Simulation summary

| Compound | Case | Functional | Remark | Result |
|---|---|---|---|---|
| SiI₄ adspecies on the Si termination of Mo₃Si(110) | - | rev-vdW-DF2 | some starts fell apart, so it may be short-lived | shortest I-Mo distance (adsorbate I, surface Mo) 2.85 Å; minimum Si-Si bond length between adsorbate and surface 2.50 Å; longest intra-adsorbate I-Si bond length 2.77 Å |
| SiI3 adsorbed on Si-terminated Mo5Si3(110) | - | rev-vdW-DF2 | some starts fell apart, so it may be short-lived | shortest I-Mo distance (adsorbate I, surface Mo) 2.92 Å; shortest Si-Mo distance (adsorbate Si, surface Mo) 2.48 Å; minimum Si-Si bond length between adsorbate and surface 2.87 Å; longest intra-adsorbate I-Si bond length 2.64 Å |
| HI adsorbed on bare Mo(110) | coverage 0.89 per nm², intact | rev-vdW-DF2 | at best metastable, as a reacted form is lower in r2SCAN+rVV10 | shortest adsorbate–surface I–Mo distance 2.81 Å |
| SiHI₂ adsorbate on a Mo/Si-terminated (110) slab of tetragonal MoSi₂ | - | rev-vdW-DF2 | some starts fell apart, so it may be short-lived | shortest I-Mo distance (adsorbate I, surface Mo) 2.88 Å; shortest Si-Mo distance (adsorbate Si, surface Mo) 2.47 Å; minimum Si-Si bond length between adsorbate and surface 2.82 Å; longest intra-adsorbate I-Si bond length 2.81 Å; Si–H bond length in the adsorbate 1.51 Å |